First-principles data

Q: What does scalar-relativistic r2SCAN give for an isolated neutral V–Kr atom pair (most stable electronic state found)?
A: The highest occupied molecular orbital (HOMO) energy at r = 1.2 Å is -3.87 eV, the highest occupied molecular orbital (HOMO) energy at r = 1.3 Å is -3.64 eV, the highest occupied molecular orbital (HOMO) energy at r = 1.4 Å is -3.49 eV, the highest occupied molecular orbital (HOMO) energy at r = 1.5 Å is -3.31 eV, the highest occupied molecular orbital (HOMO) energy at r = 1.6 Å is -3.07 eV and the highest occupied molecular orbital (HOMO) energy at r = 1.8 Å is -2.71 eV.

Task: estimate the scalar-relativistic r2SCAN result for an isolated neutral Sn–La atom pair (most stable electronic state found).
Answer: highest occupied molecular orbital (HOMO) energy at r = 2.4 Å -3.57 eV and highest occupied molecular orbital (HOMO) energy at r = 2.6 Å -3.39 eV

Task: estimate the scalar-relativistic r2SCAN result for an isolated neutral Na–Al atom pair (most stable electronic state found).
Answer: highest occupied molecular orbital (HOMO) energy at r = 0.35 Å -8.03 eV, highest occupied molecular orbital (HOMO) energy at r = 0.4 Å -7.35 eV, highest occupied molecular orbital (HOMO) energy at r = 0.45 Å -6.78 eV, highest occupied molecular orbital (HOMO) energy at r = 0.5 Å -6.33 eV, highest occupied molecular orbital (HOMO) energy at r = 0.6 Å -5.01 eV and highest occupied molecular orbital (HOMO) energy at r = 0.7 Å -4.42 eV

Task: estimate the scalar-relativistic r2SCAN result for an isolated neutral Ca–As atom pair (most stable electronic state found).
Answer: highest occupied molecular orbital (HOMO) energy at r = 1.1 Å -1.81 eV, highest occupied molecular orbital (HOMO) energy at r = 1.2 Å -3.08 eV, highest occupied molecular orbital (HOMO) energy at r = 1.3 Å -3.12 eV, highest occupied molecular orbital (HOMO) energy at r = 1.4 Å -3.18 eV, highest occupied molecular orbital (HOMO) energy at r = 1.5 Å -3.22 eV and highest occupied molecular orbital (HOMO) energy at r = 1.6 Å -3.25 eV

Q: What does scalar-relativistic r2SCAN give for an isolated neutral P–Tl atom pair (most stable electronic state found)?
A: The highest occupied molecular orbital (HOMO) energy at r = 2 Å is -5.38 eV, the highest occupied molecular orbital (HOMO) energy at r = 2.2 Å is -5.04 eV and the highest occupied molecular orbital (HOMO) energy at r = 2.4 Å is -4.72 eV.

Q: What does scalar-relativistic r2SCAN give for an isolated neutral Cs–Pb atom pair (most stable electronic state found)?
A: The highest occupied molecular orbital (HOMO) energy at r = 0.4 Å is -4.89 eV, the highest occupied molecular orbital (HOMO) energy at r = 0.45 Å is -3.86 eV, the highest occupied molecular orbital (HOMO) energy at r = 0.5 Å is -3.86 eV, the highest occupied molecular orbital (HOMO) energy at r = 0.6 Å is -4.78 eV, the highest occupied molecular orbital (HOMO) energy at r = 0.7 Å is -2.63 eV and the highest occupied molecular orbital (HOMO) energy at r = 0.8 Å is -3.72 eV.

Q: What does scalar-relativistic r2SCAN give for an isolated neutral Si–Lu atom pair (most stable electronic state found)?
A: The highest occupied molecular orbital (HOMO) energy at r = 0.25 Å is -3.73 eV, the highest occupied molecular orbital (HOMO) energy at r = 0.3 Å is -4.16 eV, the highest occupied molecular orbital (HOMO) energy at r = 0.35 Å is -4.31 eV, the highest occupied molecular orbital (HOMO) energy at r = 0.4 Å is -4.52 eV, the highest occupied molecular orbital (HOMO) energy at r = 0.45 Å is -4.19 eV and the highest occupied molecular orbital (HOMO) energy at r = 0.5 Å is -3.86 eV.

Task: estimate the scalar-relativistic r2SCAN result for an isolated neutral V–Zr atom pair (most stable electronic state found).
Answer: highest occupied molecular orbital (HOMO) energy at r = 1.2 Å -3.36 eV, highest occupied molecular orbital (HOMO) energy at r = 1.3 Å -2.72 eV, highest occupied molecular orbital (HOMO) energy at r = 1.4 Å -2.30 eV, highest occupied molecular orbital (HOMO) energy at r = 1.5 Å -2.76 eV, highest occupied molecular orbital (HOMO) energy at r = 1.6 Å -3.18 eV and highest occupied molecular orbital (HOMO) energy at r = 1.8 Å -3.54 eV